DFT results

r2SCAN gives Al₃Ga₈O₁₇Tl (#160) (no spin) a modulus of elasticity in shear of 57.7 GPa and a modulus of elasticity in tension of 155 GPa.
PBEsol predicts that L12 Cu₃Pd (#221) has a modulus of elasticity in shear of 57 GPa and a modulus of elasticity in tension of 154 GPa.
r2SCAN predicts that Hf₃N₆TaTi₂ (#160) has a modulus of elasticity in shear of 188 GPa and a modulus of elasticity in tension of 463 GPa.
r2SCAN+rVV10 gives SSi₂Te (#9) a modulus of elasticity in shear of 16 GPa and a modulus of elasticity in tension of 40 GPa.
r2SCAN gives PtAu3 (P63/mmc) a modulus of elasticity in shear of 25 GPa and a modulus of elasticity in tension of 71 GPa.
r2SCAN predicts that Hf₃Pd (#63) has a modulus of elasticity in shear of 36 GPa and a modulus of elasticity in tension of 99 GPa.
r2SCAN predicts that AgAs₂S₂Se₄TlZn₂ (#23) has a modulus of elasticity in shear of 15 GPa and a modulus of elasticity in tension of 39 GPa.
r2SCAN+rVV10 gives Mo₃Se₄Te₂ (#8) a modulus of elasticity in shear of 29 GPa and a modulus of elasticity in tension of 70 GPa.
r2SCAN+rVV10 gives Sc8Sb7Te (Fm-3m) a modulus of elasticity in shear of 44 GPa and a modulus of elasticity in tension of 109 GPa.
r2SCAN gives CaMgMnO₈Ti₃ (#160) a modulus of elasticity in shear of 68 GPa and a modulus of elasticity in tension of 177 GPa.
r2SCAN gives BiSc₄SiTe₂ (#166) a modulus of elasticity in shear of 42 GPa and a modulus of elasticity in tension of 104 GPa.
r2SCAN gives Ag₂Si₂Sr (#139) a modulus of elasticity in shear of 47 GPa and a modulus of elasticity in tension of 116 GPa.
r2SCAN predicts that IrSbTh (#186) has a modulus of elasticity in shear of 34 GPa and a modulus of elasticity in tension of 93 GPa.
r2SCAN+rVV10 predicts that As₂Ge₃Pt₄Te₃ (#146) has a modulus of elasticity in shear of 80 GPa and a modulus of elasticity in tension of 199 GPa.
r2SCAN gives FePd3 (I4/mmm) a modulus of elasticity in shear of 61 GPa and a modulus of elasticity in tension of 166 GPa.
Experimentally, AgCl (Fm-3m) has a Young's modulus of 20 GPa. Experimentally, AgCl (face centered cubic, Fm-3m) has a shear modulus of 7.099 GPa. r2SCAN gives AgCl (#194) a modulus of elasticity in shear of 7 GPa and a modulus of elasticity in tension of 20 GPa.
r2SCAN gives half-Heusler CoNbSb a modulus of elasticity in shear of 58 GPa and a modulus of elasticity in tension of 156 GPa.
r2SCAN+rVV10 predicts that FeInGa2 (P21/c) has a modulus of elasticity in shear of 67 GPa and a modulus of elasticity in tension of 167 GPa.
r2SCAN+D4 predicts that Ga₄Ge₃Se₄Si (#164) has a modulus of elasticity in shear of 24 GPa and a modulus of elasticity in tension of 59 GPa.
r2SCAN gives As₃O₆Sb (#7) a modulus of elasticity in shear of 10 GPa and a modulus of elasticity in tension of 25 GPa.
r2SCAN predicts that Al₂GaNi₂ (#107) has a modulus of elasticity in shear of 58 GPa and a modulus of elasticity in tension of 154 GPa.
r2SCAN predicts that brenkite (CCa₂F₂O₃) has a modulus of elasticity in shear of 36 GPa and a modulus of elasticity in tension of 95 GPa.
r2SCAN predicts that Al₂GeO₆Sr (#12) has a modulus of elasticity in shear of 69 GPa and a modulus of elasticity in tension of 175 GPa.
In experiments on Al (Fm-3m), the shear modulus is 25 GPa (fcc, 298 K) and the Young's modulus is 70.6 GPa (fcc, 293 K). r2SCAN gives Al (Fm-3m) a modulus of elasticity in shear of 42 GPa and a modulus of elasticity in tension of 110 GPa.
r2SCAN gives Mg₂₃NaSr₆ (#225) a modulus of elasticity in shear of 18 GPa and a modulus of elasticity in tension of 45 GPa.
r2SCAN+rVV10 predicts that AgS₂Y (#164) has a modulus of elasticity in shear of 16 GPa and a modulus of elasticity in tension of 44 GPa.
r2SCAN+rVV10 gives As₃KSi₃ (#31) a modulus of elasticity in shear of 16 GPa and a modulus of elasticity in tension of 42 GPa.
r2SCAN predicts that N₃Re₄V (#187) has a modulus of elasticity in shear of 235 GPa and a modulus of elasticity in tension of 591 GPa.
r2SCAN+rVV10 predicts that Ge₃LiN₄ (#41) has a modulus of elasticity in shear of 86 GPa and a modulus of elasticity in tension of 212 GPa.
r2SCAN gives PtSnS (R3) a modulus of elasticity in shear of 62 GPa and a modulus of elasticity in tension of 160 GPa.
r2SCAN+rVV10 predicts that CuS₃TmZn (#160) has a modulus of elasticity in shear of 38 GPa and a modulus of elasticity in tension of 100 GPa.
r2SCAN+D4 predicts that S₅Sb₄Te (#31) has a modulus of elasticity in shear of 11 GPa and a modulus of elasticity in tension of 27 GPa.